* Sn_Al defect 2.1 Å beneath the Al/Co-terminated (110) surface of CoAl: rev-vdW-DF2 vertical offset of Sn above the highest atoms of the clean substrate -2.05 Å, displacement Δr of Sn from its nominal lattice site 0.07 Å, shortest Sn–Co distance 2.46 Å, shortest Sn–Al distance 2.88 Å, Sn Bader charge 0.21 e, maximal displacement magnitude among host atoms 0.13 Å
* one tin atom incorporated in delta-phase Ni2Si at the nickel lattice site 3.8 Å below the (100) surface terminated by nickel, lattice constants ordered b < a < c, tin displaced from the site upon relaxation: rev-vdW-DF2 (remark: a host atom moved far off its site) vertical offset of Sn above the highest atoms of the clean substrate -1.79 Å, displacement Δr of Sn from its nominal lattice site 2.04 Å, shortest Sn–Ni distance 2.46 Å, shortest Sn–Si distance 2.66 Å, Sn Bader charge 0.49 e, maximal displacement magnitude among host atoms 1.49 Å